Calculated properties

| Crystal | Symmetry | System | Method | Remark | Result |
|---|---|---|---|---|---|
| hexagonal molybdenum monocarbide | P-6m2 | Mn diffusion via vacancies, C-site substitutional–vacancy pair, vacancy also on the C site | optB86b-vdW on r2SCAN geometries | not checked against measurements | binding energy of the solute–vacancy pair (positive values mean binding) 0.29 eV |
| cubic ordered AlSb0.75As0.25 | P-43m | Ge_Sb center, chemically ordered alloy, growth conditions giving the lowest formation energy, Δμ(Ge) = 0 eV, Δμ(Sb) = -0.48 eV with respect to elemental Ge and Sb | r2SCAN+rVV10 with HSE06 band edges | not checked against measurements | formation energy (charge 0, Fermi level at VBM) 0.89 eV; formation energy (charge -1, Fermi level at VBM) 1.00 eV; energy of defect formation with the Fermi level at the gap centre 0.29 eV |
| wurtzite GaN | P63mc | Fe on Ga's site next to Si on Ga's site, charge 0, C1 symmetry, local vibrational mode: the 3rd highest of 8, mainly a stretch of N-Si | r2SCAN meta-GGA | may lie within the host's longitudinal optical band | harmonic vibrational frequency shift on substituting ³⁰Si for the defect's ²⁸Si -1.8 cm^-1; change in harmonic vibrational frequency upon ¹⁵N labeling of one ¹⁴N located 1.79 Å from the Si of the defect -14.3 cm^-1 |
| indium zinc oxide (amorphous, 2 In per 1 Zn) | - | H atom (neighbours Zn at 1.77 Å (which has 4 O), In at 2.02 Å (5 O), In at 2.14 Å (4 O); nearest O at 2.35 and 2.55 Å) at an O vacancy with one H 3.1 Å away (charge 0; as H on metal; the missing O was bonded to 3 In and 1 Zn; the metals nearest to the vacant site are In at 1.8 Å, In at 2.2 Å, In at 2.2 Å, In at 3.4 Å and In at 3.5 Å) | r2SCAN meta-GGA | a learned potential made the glass; the structure isn't a minimum in HSE06; this form is never the stable one in HSE06 | s-orbital spin population in the atom's PAW sphere 0.032 electrons |
| monoclinic hafnia | P21/c | Lu_Hf–Cu_i complex, lowest formation energy configuration for each q | HSE06 hybrid DFT | not checked against measurements | ΔV_rel (q = +2, EF = EV) 12.0 Å^3; relaxation volume (charge state +2, electron reservoir at the CBM) 12.2 Å^3; gradient of formation energy against tensile biaxial strain, (001) plane, charge +2, p-type limit (EF at VBM) -228 meV/%; dE_f/dε (uniaxial stress ∥ [100], tensile ε > 0, q = +2, EF = E_VBM) -98 meV/% |
| the aqueous cleavage of the Si-Ge bond of SiH(GeH3)2-GeH3 (a cluster model of SiGe) by F⁻ with NH4⁺ | - | 3 further explicit waters, etchant at 1 mol/L, its parts already together, associative path | ωB97M-V/SMD//B3LYP-D4 | this method missed its lab check; no saddle was found, so a constrained structure stands in for it | ΔE‡_el (separated reactants → TS1, Si-F bond formation) -5.8 kJ/mol; ΔE(TS2, Si–Ge cleavage) relative to separated reactants 31.1 kJ/mol |
| monoclinic gallium(III) oxide | - | Al_Ga–Zn_Ga complex, charge +1, spin 1, on the Ga site with 4 O at a mean 1.84 Å and the Ga site with 6 O at a mean 2.00 Å, about C1 symmetry, nucleus: Ga with 4 O at 1.82 to 1.92 Å, 1.92 Å from the atom with the most spin | DD-PBE0 on HSE06 geometries | the isotropic part lacks core polarization | isotropic hf interaction constant a of ⁶⁹Ga -31.4 MHz; ⁶⁹Ga anisotropic hyperfine parameter b (A∥ = a + 2b) -0.50 MHz |
| surface reaction PF2O_ads → PF2_ads + O_ads on single-crystal Rh(100) | - | - | rev-vdW-DF2 | not checked against measurements | reaction energy E_rxn, non-interacting separate adsorbates 0.34 eV |
| missing In atom near the interface of Al2O3 on In0.5Ga0.5As(001) terminated by cations | - | 9.3 Å into the In0.5Ga0.5As from interface 2, the lower cation-terminated (001) face of In0.5Ga0.5As against Al2O3, at a site bonded to 4 As | TASK | one site in one model; one charge is only metastable; the defect moves or rebonds away from this site; not converged with the cell's size; the same calculation in HSE06 missed its lab check | Fermi level position above the In0.5Ga0.5As VBM where the stable charge state changes between 0 and -1 -0.23 eV |
| WC-type tantalum mononitride | - | Ta-vacancy-assisted migration of Ta-site Co, path: the lowest for long-range travel within one plane | DFT (PBEsol) | a doubtful electronic state; not checked against measurements | barrier height for migration 2.94 eV |
| layered hexagonal (held flat) AlN with Zr on 6.25% of the cation sites and compensating vacancies on 2.08% of the cation sites | - | clamped to the wurtzite phase's (0001) plane at -2% biaxial strain, one quasi-random Al44Zr3N48 cell | HSE06 on r2SCAN+rVV10 geometries | this method missed its lab check | computed VBM–CBM gap (counting any defect levels) 3.6 eV |
| the reaction SiH3Cl* → SiH2Cl* + H* on Ni/Si-terminated NiSi(111) precovered with 1.9 Me-amd per nm² | - | 1.54 nm² cell, Me-amd: N,N'-dimethylacetamidinate | harmonic transition-state theory on r2SCAN+rVV10//rev-vdW-DF2 | the same calculation in rev-vdW-DF2 missed its lab check on clean surfaces' barriers; an adsorbed state may be short-lived; the layer rearranges into a higher form than its reference, and a lower one may exist; the search may have missed a lower arrangement of the layer; the barrier may be too low, as DFT didn't follow the whole path; getting through the layer probably has a higher barrier | decadic logarithm of the forward rate coefficient in s⁻¹ at 200 °C 11.6; decadic logarithm of the forward rate coefficient in s⁻¹ at 300 °C 11.6; decadic logarithm of the forward rate coefficient in s⁻¹ at 400 °C 11.6 |
| ordered Hf0.5Zr0.5O2 | Pc | La_Hf–W_Hf complex, polar orthorhombic phase, Hf and Zr in alternate (001) planes, charge -1, spin 1, about C1 symmetry, nucleus: O with 2 Zr at 2.08 to 2.34 Å, 1 W at 2.12 Å, 1 Hf at 2.21 Å and 1 O at 2.39 Å, 2.12 Å from the atom with the most spin | r2SCAN on HSE06 geometries | - | ¹⁷O quadrupole coupling constant -2.89 MHz; Voronoi spin population of the atom 0.049 electrons |
| H2O adsorbed on Ir(111) precovered with 7.8 CO per nm² | - | 1.03 nm² cell | RPBE//rev-vdW-DF2 | the same calculation in rev-vdW-DF2 missed its lab check on clean surfaces | adsorption energy, with more negative values meaning stronger binding 0.37 eV |
| 4H-SiC | P63mc | O on C's site next to Si on C's site, 4H polytype, charge +1, spin 1/2, on the hexagonal site of C and the quasi-cubic site of C, about Cs symmetry, nucleus: Si with 4 C at 1.86 to 1.90 Å, 3.1 Å from the atom with the most spin, mean of 2 alike | PBEsol on HSE06 geometries | this charge is never the stable one; the isotropic part lacks core polarization | A_iso(²⁹Si) -18.8 MHz; axial spin-dipolar term b of the ²⁹Si A-tensor (A∥ = a_iso + 2b) -1.02 MHz |
| α-cristobalite SiO2(101) surface with OSiMe3 and OH densities of 2.4 and 2.4 nm⁻² | - | reaction O-H* + AlMe3 → O-AlMe2* + CH4 (first ligand exchange), lateral cell size 1.63 nm² | HSE06-D3(BJ)//r2SCAN+rVV10 | - | lowest unoccupied eigenvalue of the final-state slab (E_vac = 0, any gas-phase product removed) -0.73 eV |
| reaction H2* → 2 H* on Co/Si-terminated CoSi(100) precovered with 13.7 Si per nm² | - | lateral cell area: 1.17 nm² | optB88-vdW//rev-vdW-DF2 | not checked against measurements | reaction energy E_rxn, non-interacting separate adsorbates -0.97 eV |
| H-terminated Ge(111) (one H per surface Ge atom) | - | etch step (*Ge)SiH2F → *GeF + SiH2(g) (SiH2 leaving), 1.25 nm² slab model | RPBE//r2SCAN+rVV10 | r2SCAN+rVV10 missed its lab check on barriers; a lower path may exist; other bonds change too; the products lie above the transition state; the saddle covers only part of the step | Ea 2.61 eV; maximum energy increase from any state to any later state along the reaction path, counting desorption 3.17 eV |
| AlN(10-10) with NH2 and H coadsorbed one per site on all first-layer Al and N atoms respectively | - | band of the antisymmetric N-H stretch of NH2 bonded to Hf (2 modes per cell) at the reacting site after the step N-H* + N-Hf(NH2)3* → (N)2Hf(NH2)2* + NH3 (earlier: HfCl4 binds at N-H and loses Cl as HCl, then NH3 replaces the grafted group's Cl with NH2, releasing HCl (three times)), A_cell = 0.9 nm² | DFT (PBEsol) | the product may have lower forms | intensity-weighted band centre (harmonic) 3481 cm^-1 |
| amorphous 1:4:1 indium-gallium-zinc oxide | - | O atom (bonded to 1 In and 2 Ga; 3.94 Å from the defect) at interstitial H (charge -1; as H on metal; nearest metals In at 1.9 Å, In at 2.1 Å, Ga at 2.8 Å, In at 3.0 Å and Ga at 3.0 Å) | r2SCAN meta-GGA | not checked against measurements; a learned potential made the glass; usually not the lowest form at this charge; without the cell's charged background, about 0.2 eV higher per unit of positive charge; with the core hole its sign may differ | O 1s binding energy shift without final-state effects, relative to the O average in the defect-free film 0.25 eV; ΔEB(O 1s, initial state) with respect to the same site in the defect-free cell -0.20 eV |
| Ru(0001), with a quarter layer of O in hcp hollows (2×2) | - | N atom (in C8H20N2Si; bonded to 2 C and Si, and to Ru of the surface) of reacted SiH2(NEt2)2 (split into C8H20N2Si (on O and Ru) and 2 × H (on Ru)), coverage 0.57 per nm² | r2SCAN ΔSCF on r2SCAN+rVV10 geometries | not checked against measurements; other products may be lower | core-level N 1s binding-energy shift (relative to N bonded to 2 C and Si in gaseous SiH2(NEt2)2, after adding the adsorbate-free surface's work function) 0.16 eV; initial-state part of the N 1s shift (relative to N bonded to 2 C and Si in gaseous SiH2(NEt2)2, after adding the adsorbate-free surface's work function) 2.74 eV; final-state (screening) part of the N 1s shift (relative to N bonded to 2 C and Si in gaseous SiH2(NEt2)2, after adding the adsorbate-free surface's work function) -2.58 eV |
| cubic ruthenium aluminide | Pm-3m | random substitution of aluminum by ruthenium, 24% Al-site defects, equivalent to 11.8 in every 100 lattice sites, spins initialized ferromagnetically, lattice vibrations neglected, direction-averaged | PBEsol + Kubo-Greenwood | some moments ended antiparallel, which may not be the lowest order | residual resistivity ρ_↑ of the spin channel parallel to the initial magnetic moments 270 micro-ohm cm; spin-resolved residual resistivity for spin opposite to the starting magnetization 260 micro-ohm cm |
| bixbyite In2O3 | Ia-3 | interstitial Si, charge +4, no free-carrier scattering, 1e20 defects/cm³ | HSE06 (partly with r2SCAN force constants) + T-matrix and Boltzmann transport | the same calculation in r2SCAN missed its lab check on dopants that give free carriers; the defect's scattering is probably a little low | average phonon-defect scattering rate at 0.5 THz due to force-constant changes only 0.37 ns⁻¹; average phonon-defect scattering rate at 1 THz due to force-constant changes only 7.7 ns⁻¹; average phonon-defect scattering rate at 1.5 THz due to force-constant changes only 57 ns⁻¹; average phonon-defect scattering rate at 2 THz due to force-constant changes only 120 ns⁻¹; average phonon-defect scattering rate at 3 THz due to force-constant changes only 190 ns⁻¹; average phonon-defect scattering rate at 4 THz due to force-constant changes only 160 ns⁻¹ |
| gas-phase ligand-exchange reaction NiCl2 + Ga(CH3)3 → Ni(CH3)Cl + Ga(CH3)2Cl | - | - | collision-limit rate theory on CCSD(T)//ωB97X-D3(BJ) | not checked against measurements; no saddle was found, and the real rate may be far lower; the pair may be trapped as a complex | log10 k∞ at 100 °C (upper limit, k∞ in cm³ molecule⁻¹ s⁻¹) -9.9; log10 k∞ at 200 °C (upper limit, k∞ in cm³ molecule⁻¹ s⁻¹) -9.7; log10 k∞ at 300 °C (upper limit, k∞ in cm³ molecule⁻¹ s⁻¹) -9.6; log10 k∞ at 400 °C (upper limit, k∞ in cm³ molecule⁻¹ s⁻¹) -9.5 |
| gaseous CH2CN | - | name: cyanomethyl radical | binary-encounter-Bethe (BEB) theory on G0W0 levels//ωB97X-D3(BJ) | this method missed its lab check | peak total electron-impact ionisation cross-section 5.87 Å² |
| the reaction Al(Me-amd)(CH3)2* → Al(Me-amd)(CH3)* + CH3* on Al-terminated NiAl(100) | - | Me-amd: N,N'-dimethylacetamidinate | optB88-vdW//rev-vdW-DF2 | the same calculation in rev-vdW-DF2 missed its lab check; close to its periodic image, so may depend on the cell's size | energy barrier for the surface reaction from the adsorbed initial state 0.53 eV; transition-state energy referenced to the vapour-phase reactant -2.64 eV |
| orthorhombic disilicon dinitride oxide | Cmc21 | Al_Si–P_Si complex, charge -1, spin 1/2, about C1 symmetry, nucleus: O with 1 P at 1.61 Å and 1 Al at 1.78 Å, 1.61 Å from the atom with the most spin | HSE06 hybrid DFT | this charge is never the stable one | ¹⁷O principal hyperfine coupling constant (smallest in magnitude) -49.9 MHz; intermediate-magnitude principal value of the ¹⁷O hyperfine tensor -53.5 MHz; largest-magnitude principal value of the ¹⁷O hyperfine tensor -149 MHz; core contribution to the ¹⁷O Fermi contact term 25.4 MHz |
| α-Al2O3 | R-3c | Hf on Al's site next to a vacancy of Al, charge +2, spin 2, about C1 symmetry, nucleus: O with 4 Al at 1.87 to 1.98 Å, 4.84 Å from the atom with the most spin | r2SCAN on HSE06 geometries | the ground state is unsure; in a test radical the isotropic part was over 25% off the all-electron value | isotropic hyperfine parameter a for ¹⁷O -8.56 MHz; ¹⁷O dipolar hyperfine coupling T (A∥ = a_iso + 2T) -6.25 MHz |
| gas-phase dissociative ionization e⁻ + BF3(PMe3) → BF3 + PMe3⁺ + 2 e⁻ | - | - | CCSD(T)//ωB97X-D3(BJ) | not checked against measurements | thermochemical threshold at 0 K 8.47 eV |
| diffusion of the interstitial H along the coincidence interface of C54 TiSi2(001) with Si-terminated 3C-SiC(111) | - | 3:7 surface cell match, 10.7° rotation, SiC strained by 1.6% and 1%, a < b < c setting | RPBE | the same calculation in r2SCAN missed its lab check; an idealized interface | segregation energy relative to the same defect in bulk TiSi2 (negative = favourable) -0.30 eV |
| Si(100)(2×1) with two Br atoms per dimer (one on each Si) | - | etch step (*Si)2SiBr2 + H2O(g) → (*Si)SiBr2(OH) + *SiH (H2O breaking the Si-Si back bond; once the site has reacted with 1 Br2), 1.18 nm² slab model | r2SCAN+rVV10 | includes the strain of a crowded layer; one ligand starts as a bridge to another atom; other bonds change too | new Si-O bond length in the product 1.63 Å; new Si-H bond length in the product 1.48 Å |
| detachment of the C(CHCH3)CHCHCHCH ring from Mo(cyclo[C(CHCH3)CHCHCHCH])* on Mo(110), with both the ring and Mo remaining adsorbed | - | - | RPBE//rev-vdW-DF2 | an adsorbate's ring lies on the surface, and has nearly left its metal | energy barrier for the surface reaction from the adsorbed initial state 0.11 eV |